## CdHfO3 (R32, no. 155)
DFT (PBEsol) results
calculated smallest valence-to-conduction band gap at the same k-point: 2.591 eV